{"compound": "Ruddlesden-Popper barium orthostannate", "method": "HSE06", "calculated minimum direct band gap [eV]": 4.733}